{"formula": "barium cadmium antimonide (Ba₃Cd₂Sb₄)", "sg": "#12", "xc": "AM05", "formation energy from the elements [eV atom⁻¹]": -0.83}